DFT results

With r2SCAN+rVV10, we obtain for VNBr$_2$ (C2/m) a theoretical E$_g$ of 1.82 eV.

With r²SCAN, we obtain for Mn$_3$RhAl$_4$ (P4/mmm) a magnetic moment per atom of 1.12 Bohr magnetons per atom.

With r2SCAN+rVV10, we obtain for K$_3$VSe$_4$ (Pnma) a K$_0$ of 20 GPa.

With r²SCAN, we obtain for ErS (Fm-3m) (remark: 4f moments left out) a magnetic moment per atom of 0.00 Bohr magnetons per atom.

Calculations on Sr$_2$TmNbO$_6$ (Imm2) with r²SCAN yield an E$_f$ of -3.38 eV per atom.

Calculations on GeTe2 (P42/nmc) with r2SCAN+rVV10 yield an atomic volume of 32.2 Å^3/atom.

With a fit to the RPA's screening (on r2SCAN's bands), we obtain for eitelite Na$_2$Mg(CO$_3$)$_2$ a screening wave vector of 1.46 Å⁻¹.

With r²SCAN, we obtain for Tb$_3$Ga (I-42m) (spin-restricted) a crystal density of 8.04 g/cm3 and a density of states at the Fermi level of 1.451 per eV per atom.

Calculations on Re3Te2S2Cl (P-1) with GGA-PBE yield a magnetic moment per atom of 0.00 Bohr magnetons per atom.

With r2SCAN+U, we obtain for Ni$_4$MnO$_5$ (C2/c) a maximum local moment m$_{max}$ of 4.17 μB, a μ$_{0M}$ of 0.00 T and a min(E$_{non}$-FM) − E$_{FM}$ of -99 meV per magnetic atom.

Calculations on MnCuSn (P4/nmm) with r²SCAN yield a crystal density of 7.50 g/cm3, an E$_{coh}$ of 3.49 eV per atom and a density of states at the Fermi level of 0.295 per eV per atom.

With r²SCAN, we obtain for Mo$_2$I$_3$Cl$_3$ (Cc) an atomic volume of 32.0 Å^3/atom.

Calculations on Ge$_4$TeSe$_3$ (R-3m) with r2SCAN+rVV10 yield a magnetic moment per atom of 0.00 Bohr magnetons per atom.

Calculations on CuMn$_2$F$_6$ (C2/m) with r2SCAN+U yield a modulus of elasticity in shear of 30 GPa and an E of 80 GPa.

With an independent-particle absorption spectrum (r2SCAN, shifted to HSE06's gap), we obtain for wurtzite MgS (gap: HSE06, wavelength: 589, thickness: 500) an Abbe number of 25.0.

With r2SCAN+U+rVV10, we obtain for Sr3Co2O5Cl2 (Immm) an E$_f$ of -2.30 eV per atom.